Calculated properties

Task: estimate the r2SCAN result for a Ga atom (bonded to 4 O; 3.66 Å from the defect) at interstitial H (charge -1; as H on metal; nearest metals Zn at 1.7 Å, In at 2.0 Å, Zn at 2.1 Å, Ga at 2.7 Å and Ga at 3.4 Å) in amorphous InGaZnO4 (cooled at 270 K/ps) (remark: such values missed their lab check; a learned potential made the glass; usually not the lowest form at this charge).
Answer: ⁷¹Ga quadrupole coupling constant (C_Q) -17.2 MHz and quadrupolar asymmetry parameter ηQ 0.68